DFT results

C5FeO5 in C2/c (at 1 GPa) was studied in DD-PBE0, where its calculated bandgap equals 6.60 eV.
Within AM05, MoCl3 in Pm-3m is found to have a calculated bandgap of 0.00 eV.
Within vdW-DF, YCuAl4Ge2 in R-3m is found to have a calculated bandgap of 0.00 eV.
Within GW (G₀W₀@r²SCAN), BaSnF6 in Fm-3m (-0.8% isotropic strain within the (111) plane) is found to have a calculated bandgap of 10.46 eV.